Simulation summary

Al₈Mo₁₁ReN₂₄ (space group C2) was studied in r²SCAN, where its bulk modulus equals 283 GPa.